Calculated properties

formula  space group  case  method  remark  result  expt.
Nb3Te4  P63/m  -  DFT-HSE06  -  energy of formation -0.6 eV/atom  -
Cs4H4TeS3  Cm  -  MACE-MPA-0+D3(BJ) (machine-learned potential)  -  lowest optical phonon at the zone centre (negative if imaginary) -207.8 cm⁻¹  -
BaSnZr2O6  Imm2  -  HSE12  -  theoretical band gap 4.0 eV  -
α-TiBr3  -  -  DFT-r2SCAN  doubtful: it includes the strain energy of another functional's geometry  energy of formation -1.6 eV/atom  formation enthalpy = -131.5 kcal/mol (BiI3 type, 298 K)
NiCu3  I4/mmm  -  DFT-r2SCAN  -  volume 11 Å³/atom  -
KSe8  I4/mmm  -  DFT (LDA)  -  density of states within about 0.2 eV of the Fermi level 0.445 states/eV per atom  -
BaGaSi  P-6m2  lattice fixed to that of BaCuSi  HSE12  -  density of states within about 0.2 eV of the Fermi level 0.320 states/eV per atom; mean Fermi velocity 6.478 10⁵ m/s  -
TiRu2CN2  P-3m1  -  PET-OMAD-S (machine-learned potential)  -  bulk modulus 272 GPa  -